[HSE] substitutional Mg on the Hf site in the TiN(001)/m-HfO2(010)/TiN(001) MIM stack, O-rich by 7.5 per nm², in m-HfO2, 3.1 Å from the outermost atomic plane of the electrode at interface 1, coordinated by 7 O, 9.4×10¹³ cm⁻² (remark: one site in one model): number of Bader electrons that the electrode gains from the defect = -0.69, Bader charge of the Mg atom = 1.77 e